First-principles data

We ran DFT-LDA on Ni5Sb [Cmmm] (remark: doubtful: it includes the strain energy of another functional's geometry) and found that its enthalpy of formation is -0.1 eV/atom.
When Cd3Pt4Zn [I4/mmm, tetragonal] is calculated with HSE06 hybrid DFT, the enthalpy of formation is -0.5 eV/atom.
We ran r2SCAN+rVV10 on Sc6Ni2RuIr3 [C2/m, monoclinic] and found that its enthalpy of formation is -0.9 eV/atom.
When PbH2CdO2Cl2 [P3m1] is calculated with r2SCAN meta-GGA, the enthalpy of formation is -1.2 eV/atom.
We ran MACE-MPA-0 (machine-learned potential) on Zr4AgGa [I422, tetragonal] and found that its enthalpy of formation is -0.2 eV/atom.
When Y4N3 [Pm-3m, cubic] is calculated with LAK, the enthalpy of formation is -1.5 eV/atom.
We ran DFT-LDA on CaLaS2 [R-3m, rhombohedral] and found that its enthalpy of formation is -2.3 eV/atom.
When Ag2Pd3Sn2 [R3m] is calculated with OFR2, the enthalpy of formation is -0.3 eV/atom.
We ran rev-vdW-DF2 on Ag6Al [C2/m, monoclinic] (remark: doubtful: it includes the strain energy of another functional's geometry) and found that its enthalpy of formation is 0.0 eV/atom.
We ran DFT (PBEsol) on GaAlB2As4 [Amm2, orthorhombic] and found that its enthalpy of formation is 0.0 eV/atom.
When Fr4BiAsN4 [Fmm2, orthorhombic] is calculated with DFT (PBEsol), the enthalpy of formation is 0.0 eV/atom.
When Cu2PbSTeSe [P21, monoclinic] is calculated with r2SCAN meta-GGA, the enthalpy of formation is -0.2 eV/atom.